Simulation summary

Within transition-state theory on r2SCAN+rVV10 (no better than guessing on published processes), the initial uptake of MoF6 with no inhibitor on bare Cu(100) vs. amorphous Si3N4, NH2 and NH densities 4.3 and 4.3 nm⁻² (precursor gas at 10 Pa) (remark: this method missed its lab check on sticking probabilities; first steps on ideal surfaces, not a film's selectivity; one patch of a glass that a learned potential made; the limits are for a further step that takes 1 s or no time; the slab has a lower form; this approach missed its lab check on selectivity; uptake on Cu(100) may be too high) is found to have a lower limit of log10 of the uptake rate on Cu(100) over that on Si3N4 (400 °C) of -2.6, a lower limit of log10 of the uptake rate on Cu(100) over that on Si3N4 (550 °C) of -3.9, a upper limit of log10 of the uptake rate on Cu(100) over that on Si3N4 (400 °C) of 1.0 and a upper limit of log10 of the uptake rate on Cu(100) over that on Si3N4 (550 °C) of 1.7.